Computed values

GGA-PBEsol run on BeHgZn3S5 in Imm2 finished: theoretical band-gap energy = 1.40 eV
HSE06 run on InGa3P4 in P3m1, (10-10)-plane biaxial strain: -3%, cell clamped out of plane finished: theoretical minimum direct band gap = 1.611 eV
M11 run on BaB2O4 in R3c, -2% uniaxial strain along [0001] finished: theoretical minimum direct band gap = 11.88 eV
HSE06 run on NiCo6Ag in P4/mmm finished: DOS within ~0.2 eV of EF = 0.350 states/eV per atom, near-EF spin polarization = -51.80 %, maximum atom-resolved spin moment = 2.139 μ_B